Calculated properties

Within RPBE, fluorite CoSi2 Σ9 (221)[1-10] symmetric tilt grain boundary with C replacing Si (boundary loaded with 0.79 solute atoms per nm²) (remark: not checked against measurements) is found to have a segregation energy from the same sort of site in bulk CoSi2 (negative if bound) (most stable site) of -1.10 eV.